Bi$_{6}$SeO$_{12}$ (R$\bar{3}$, #148), substitutional Pb on the Bi site, in equilibrium with the phases into which the crystal would decompose by r2SCAN with HSE06 band edges -> E$_{form}$ at the VBM (q = +1) -0.41 eV, E$_{form}$ at the VBM (q = 0) 0.91 eV, E$_{form}$ at the VBM (q = -1) 1.80 eV
BaCuAl (P4/nmm) by r2SCAN+rVV10 -> Cu–Al nearest-neighbor distance 2.47 Å, Ba–Cu nearest-neighbor distance 3.38 Å
CdGeN2 (Pna21), O on N's site, site 4a at 0.05 0.59 0.34, in equilibrium with the phases into which the crystal would decompose by r2SCAN with HSE06 band edges -> formation energy with the Fermi level at midgap -0.66 eV
ZnTe (F-43m), Hf on Zn's site, in the growth that favours it most by r2SCAN+rVV10 with HSE06 band edges -> formation energy with the Fermi level at midgap 2.39 eV
NiAs-type NiTe (P6$_{3}$/mmc, #194), (10$\bar{1}$0) facet, Te termination above 2 Ni by r2SCAN -> surface formation energy 0.48 J/m²
Cu$_{3}$AsS$_{2}$Se$_{2}$ (I$\bar{4}$2m, #121), random substitutional alloy by r2SCAN -> average volume per atom 19.7 A^3/atom
MnAgO$_{4}$ (P2$_{1}$/c, #14), substitutional Pr on the Ag site, in equilibrium with the phases into which the crystal would decompose by r2SCAN with HSE06 band edges -> E$_{form}$ at the VBM (q = +2) -0.92 eV, E$_{form}$ at the VBM (q = 0) 1.19 eV
LaTiNbIr2 (I-4m2), (103) surface, ending in Nb over Ir by r2SCAN -> work function φ 3.34 eV